DFT results

When Cs3MoNaO8W in P3m1 is calculated with PET-OMAD-S (machine-learned potential), the bulk elastic modulus is 25 GPa.
We ran GLLB-SC on γ-Ge3N4 (ε_[001] = -2%, uniaxial) and found that its computed Eg^dir is 3.829 eV.